Formula  Case  Functional  Remark  E_bind(F) referenced to F interstitial 4.9 Å deep in GaN, E_F at valence-band maximum of GaN, positive for binding [eV]  ΔE_b (positive if bound) with respect to F_i 4.9 Å deep in the GaN, E_F at midgap(GaN) [eV]
•N≡Ga3 dangling bond with an added F, near the interface of SiO₂ on polar-face GaN  1.0 Å into the GaN from interface 2, the N face, (000-1), of GaN against SiO2  DFT-HSE06  one site in one model; the site was built around H, so may be tight; a lower structure may be missing; not checked against measurements  3.31  1.70